{"compound": "zinc blende SiC", "system": "Si self-interstitial, 3C polytype, charge 0, C2v symmetry, atom: the defect's Si, with 3 C and 4 Si as neighbours", "method": "r²SCAN", "maximum eigenvalue of the atom's 3×3 on-site Hessian block (all other atoms frozen) [eV/Å²]": 42.3, "self-force constant along the middle principal axis with the rest of the lattice frozen [eV/Å²]": 22.1, "on-site force constant along the softest direction (all other atoms fixed) [eV/Å²]": 12.5}